Computed values

With PBE+D3(BJ), we obtain for WMoSe4 (P-6m2) (+2.4% biaxial strain in the (0001) plane, other dimensions held) a hole effective mass mh* harmonically averaged over directions of 0.791 m_e, an E_strained − E_unstrained of 15.31 meV per atom and a ⟨σ∥⟩ (tension positive) of 5.041 GPa. With Stillinger-Weber (force field), we obtain for ordered Cd₀.₂₅Hg₀.₂₅Zn₀.₅S (P3m1, #156) (ε_biax = +2.4% in the (0001) plane, all other strains zero) a lowest zone-center optical phonon frequency (negative if imaginary) of 35.24 cm^-1. With PBE, we obtain for Ru2NbN2 (R3m) (on the lattice of Hf2NbN2) an average nearest-neighbor distance of 2.099 Å and a Ru-site bond distance averaged over the first neighbor shell of 2.461 Å. Calculations on PdNiGeSi (Pmn2₁, #31) (biaxial ε∥ = -1%, (100) plane) with PBE yield an a-axis lattice constant of 3.398 Å, a unit-cell parameter b of 5.670 Å, a lattice constant c of 5.986 Å, a ρ of 7.656 g/cm^3, an average nearest-neighbor distance of 2.405 Å and a smallest first-neighbour distance of palladium of 2.449 Å. Calculations on Ce2CdHgO6 (R32) (+3.6% biaxial strain in the (11-20) plane, other dimensions held) with PBEsol yield a calculated minimum direct band gap of 1.795 eV. Calculations on Al₃P₂As (P3m1, #156) with MS2 yield a hole effective mass mh* harmonically averaged over directions of 0.355 m_e. As measured, BaO (Fm-3m) has a band gap of 4.2 eV (single crystal). With LDA, we obtain for NiAs-type BaO (P6₃/mmc, #194) a calculated band gap of 2.40 eV. Calculations on ordered AlP₀.₈As₀.₂ (Imm2, #44) (uniaxial [100] strain of -3%, laterally clamped) with GFN1-xTB (tight binding) yield an E_strained − E_unstrained of 8.060 meV per atom and a uniaxial normal stress (compression negative) of -4.144 GPa.